Calculations on the random-alloy phase of Ca0.25Y0.75VO3 (space group Pnma, #62) with r2SCAN+U (remark: One of its two starts of the spins gave no result, and may have been far lower, so its energies are only upper limits) yield an average magnitude of the local V spin moment (atomic spheres) of 1.33 μ_B.

Calculations on the random-alloy phase of Sc2.5Mn2.5Ge3 (space group P63/mcm, #193) with r²SCAN yield an average magnitude of the local Sc spin moment (atomic spheres) of 0.08 μ_B, an average magnitude of the local Mn spin moment (atomic spheres) of 3.84 μ_B and an average magnitude of the local Ge spin moment (atomic spheres) of 0.07 μ_B.